When RhPtCa₂O₆ [P2₁/m, no. 11] is calculated with r2SCAN meta-GGA, the spin polarisation of the current along its most favourable direction is 0.0 %, the largest altermagnetic band splitting is 0.00 eV, the average altermagnetic (AM) splitting of opposite-spin bands is 0.000 eV and the energy gain of the most stable altermagnetic configuration over the lowest non-altermagnetic one is -5.5 meV per magnetic atom.

We ran r2SCAN+rVV10 on barium manganese tetrafluoride (BaMnF₄) [Cmc2₁, no. 36] and found that its spin polarisation of the current along its most favourable direction is 0.0 %, its largest altermagnetic band splitting is 0.00 eV, its average altermagnetic (AM) splitting of opposite-spin bands is 0.000 eV and its energy gain of the most stable altermagnetic configuration over the lowest non-altermagnetic one is -16.1 meV per magnetic atom.

When sodium nickel dioxide (NaNiO₂) [P2₁/c, no. 14] is calculated with r2SCAN+U, the spin polarisation of the current along its most favourable direction is 0.0 %, the largest altermagnetic band splitting is 0.00 eV, the average altermagnetic (AM) splitting of opposite-spin bands is 0.000 eV and the energy gain of the most stable altermagnetic configuration over the lowest non-altermagnetic one is -2.7 meV per magnetic atom.

We ran r2SCAN+U on dinickel trioxide (Ni₂O₃) [Fddd, no. 70] and found that its spin polarisation of the current along its most favourable direction is 0.0 %, its largest altermagnetic band splitting is 0.00 eV, its average altermagnetic (AM) splitting of opposite-spin bands is 0.000 eV and its energy gain of the most stable altermagnetic configuration over the lowest non-altermagnetic one is -119.1 meV per magnetic atom.

When vanadium(IV) fluoride (VF₄) [I4₁md, no. 109] is calculated with r2SCAN+U+rVV10, the spin polarisation of the current along its most favourable direction is 0.0 %, the largest altermagnetic band splitting is 0.00 eV, the average altermagnetic (AM) splitting of opposite-spin bands is 0.000 eV and the energy gain of the most stable altermagnetic configuration over the lowest non-altermagnetic one is -10.2 meV per magnetic atom.

We ran r2SCAN meta-GGA on CoMn₂H₇ [C2, no. 5] and found that its spin polarisation of the current along its most favourable direction is 0.0 %, its largest altermagnetic band splitting is 0.00 eV, its average altermagnetic (AM) splitting of opposite-spin bands is 0.000 eV and its energy gain of the most stable altermagnetic configuration over the lowest non-altermagnetic one is -1.1 meV per magnetic atom.

We ran r2SCAN+rVV10 on Mn₄Cs₂Sb₃H [Amm2, no. 38] and found that its spin polarisation of the current along its most favourable direction is 0.0 %, its largest altermagnetic band splitting is 0.00 eV, its average altermagnetic (AM) splitting of opposite-spin bands is 0.000 eV and its energy gain of the most stable altermagnetic configuration over the lowest non-altermagnetic one is -0.5 meV per magnetic atom.

When alpha-ferrous sulphate is calculated with r2SCAN meta-GGA, the spin polarisation of the current along its most favourable direction is 0.0 %, the largest altermagnetic band splitting is 0.00 eV, the average altermagnetic (AM) splitting of opposite-spin bands is 0.000 eV and the energy gain of the most stable altermagnetic configuration over the lowest non-altermagnetic one is -3.9 meV per magnetic atom.